Computed values

Task: estimate the r²SCAN result for a Zn atom (bonded to 4 O at 1.93 to 2.09 Å) in underdense amorphous InGaZnO4 of density 5.53 g/cm³ (non-defective cell, melt-quench realization 8) (remark: such values missed their lab check; a learned potential made the glass).
Answer: ⁶⁷Zn C_Q 27.9 MHz and quadrupolar asymmetry 0.27